monoclinic S4 Sn1 Te1 [P2/m], 2D sheet, 2 layers
functional: PBEsol+D3(BJ)
ionization energy: 5.91 eV

NiBiTe [P3m1], (11-20) surface, 8.0 Å film
functional: SevenNet-l3i5 (machine-learned potential)
surface energy: 0.49 J/m²